Computed values

C1 Ge1 Si2 (P-4m2, No. 115), (1 0 0) surface plane, 5.2 Å thin film by optB88-vdW (remark: doubtful) → workfunction 4.73 eV
VWSi (P-62m) by DFT-r2SCAN → calculated density 10.36 g/cm³, average distance from each atom to its closest neighbor 2.501 Å, a-axis lattice constant 6.812 Å, cell length c 3.146 Å, mean nearest-neighbour (NN) distance of vanadium for a coordination number of 11 2.742 Å
zinc-blende AlAs (F-43m), neutral Al vacancy, 32-atom cell by PBE+D3(BJ) (remark: doubtful: the moment doesn't fit the electron count, so bands are partly filled on this k-mesh) → net magnetic moment of the simulation cell (spin only) 1.889 μB, highest spin magnetic moment among all atomic sites 0.359 μB
Mo1 S1 Te1, substitutional Br impurity at the S site (BrS) in a sheet, 1 out of 12 by PET-MAD-S 1.6 (machine-learned potential) → substitution energy 0.74 eV
Nb1 Si6 Ta2 (C222, No. 21), neutral Nb vacancy (VNb), 36-atom supercell, elemental reference states by DFT-PBE → formation enthalpy 3.74 eV
wurtzite GaAs, (11-20) surface plane, 10.0 Å thin film by DFT-PBEsol → EA 3.92 eV [experiment: GaAs (cubic, F-43m): electron affinity = 4.07 eV]
ordered W0.5Mo0.5Se0.5Te1.5 (P3m1, No. 156), neutral W on the Te site (WTe) (site 2 of 3), 24-atom supercell by DFT-PBEsol → highest spin magnetic moment among all atomic sites 0.000 μB
Mg5 O6 Zn1 (C2/m, No. 12), (1 0 0) surface plane, 6.3 Å thin film by DFT-PBEsol → EA 2.05 eV
zinc-blende GaN (F-43m), (110) surface, 8.0 Å film by DFT (LDA) → EA 4.36 eV [experiment: GaN (P63mc): electron affinity = 4.11 eV]
Ag3 Au1 (P6_3/mmc, No. 194), substitutional Ga impurity at the Au site (GaAu), 1 out of 6 by DFT-PBE (remark: doubtful) → electronic density of states near the Fermi level (within about 0.4 eV) 0.249 states/eV per atom
Ag1 Cu1 F4 (P2_1/c, No. 14), freestanding sheet, 1L by PBE+D2 → ionization potential (IP) 7.34 eV
ordered Zr0.5Ti0.5Si (Pmc2_1, No. 26) by DFT-PBE (remark: doubtful: it includes the strain energy of another functional's geometry) → formation energy per atom -0.83 eV/atom
Al9 Pt2 (P2_1/c, No. 14) by DFT-PBEsol → formation energy per atom -0.48 eV/atom
diamond (C), (1 1 1) surface plane, 6.2 Å film with H-terminated surfaces by HSE06@PBE → ionization potential (IP) 4.41 eV
monoclinic NaOH (P2_1/m, No. 11), (0 1 0) surface plane, 6.7 Å thin film by DFT-r2SCAN → EA 1.12 eV
C2 Mo1 Ti1 (R-3m, No. 166), substitutional N impurity at the C site (NC), 1 out of 14 by DFT-PBEsol → electronic density of states near the Fermi level (within about 0.4 eV) 0.340 states/eV per atom
Ni2 P1 S6 Sb1 (P31m, No. 157), freestanding sheet, 1L by DFT-r2SCAN → net magnetization 0.20 Bohr magnetons per atom
Sr2ZrTiO6 (I4/m), (100) surface, 8.5 Å film by DFT-PBE → average distance from each atom to its closest neighbor 2.060 Å, z_max − z_min of the slab's atomic positions 7.729 Å, shortest interatomic distance d_min 1.769 Å
Au1 In1 Sn1 (C2/m, No. 12), (0 0 1) surface plane, 11.6 Å thin film by PET-OMAD-S (machine-learned potential) → surface energy σ 0.41 J/m^2
Co2 Fe3 Ni1 (P4/mmm, No. 123), (1 1 0) surface plane, 4.1 Å thin film by DFT-PBE → electronic density of states near the Fermi level (within about 0.2 eV) 0.698 states/eV per atom, highest spin magnetic moment among all atomic sites 2.928 μB
Hf1 O4 Sn1 (Cmmm, No. 65), (0 1 0) surface plane, 6.9 Å thin film by DFT-PBEsol → EA 5.06 eV
Ge5 Se2 Sn1 Te4 (Cm, No. 8) by MACE-MPA-0 (machine-learned potential) → G_VRH 12.81 GPa, Hill-averaged Young's modulus 33.30 GPa, Poisson's ratio (Voigt–Reuss–Hill average) 0.300
TaIrTe4, sheet by DFT-PBE → ionization potential (IP) 4.44 eV
ordered Mg0.6Zn0.4O (R-3m, No. 166), substitutional Sb impurity at the Mg site (SbMg) (site 2 of 2), 1 out of 12 by DFT-PBE (remark: doubtful) → calculated largest spacing between adjacent energy levels near the Fermi level 0.936 eV